DFT results

CaRhGe in #62 by r²SCAN -> volume 18.9 Å³/atom
Hf3WC4 in #221 by PBEsol -> formation energy -0.71 eV/atom